Simulation summary

tetragonal SnSi$_{7}$Ge$_{8}$ (P$\bar{4}$m2) by GGA-PBEsol => ΔE$_{f}$ 0.05 eV atom⁻¹